According to DFT-PBEsol, the (1 1 0) surface plane of CoRuAl2 [P4/mmm] (8.2 Å film) has a mean NN distance of 2.464 angstrom, a slab thickness between the outermost nuclei of 6.251 angstrom and a shortest interatomic distance of 2.395 angstrom. According to DFT-PBE, a 2D form of Hf3Se2S3Te has a mean NN distance of 2.613 angstrom, a vertical distance between the top and bottom atoms of 3.483 angstrom, a cell length a of 6.468 angstrom, a cell length b of 11.22 angstrom, an average distance from Se to its 3 nearest neighbors of 2.688 angstrom and an average distance from S to its 3 nearest neighbors of 2.547 angstrom. At the DFT-PBE level, the (1 0 0) surface plane of PtNiSi2 [Pmn21] (10.6 Å film) shows a mean NN distance of 2.328 angstrom, a slab thickness between the outermost nuclei of 8.800 angstrom and a shortest interatomic distance of 2.233 angstrom. According to DFT-PBEsol, the (1 0 0) surface plane of Sb2Te3 (antimony(III) telluride) [Immm] (8.6 Å film) (remark: doubtful: the cells may differ in a second way, such as a distortion that only some of them made, so their differences needn't come from the stated change) has a mean NN distance of 2.936 angstrom, a slab thickness between the outermost nuclei of 7.304 angstrom and a shortest interatomic distance of 2.801 angstrom. According to DFT-PBE, the (1 0 0) surface plane of ordered Ta0.5Nb0.5P [Imm2] (5.0 Å film) has a mean NN distance of 2.460 angstrom, a slab thickness between the outermost nuclei of 3.354 angstrom and a shortest interatomic distance of 2.371 angstrom. According to DFT-PBEsol, the (1 0 0) surface plane of HfO2 (hafnia) [Pca21] (7.8 Å film) has a mean NN distance of 1.994 angstrom, a slab thickness between the outermost nuclei of 7.296 angstrom and a shortest interatomic distance of 1.963 angstrom. According to DFT-PBEsol, the (0 0 1) surface plane of arsenopyrite-type cobalt diantimonide (11.5 Å film) has a mean NN distance of 2.457 angstrom, a slab thickness between the outermost nuclei of 9.559 angstrom and a shortest interatomic distance of 2.405 angstrom. At the DFT (r2SCAN) level, the (11-20) surface plane of Ga2NAs [P3m1] (5.4 Å film) shows a mean NN distance of 2.034 angstrom, a slab thickness between the outermost nuclei of 4.521 angstrom and a shortest interatomic distance of 1.864 angstrom.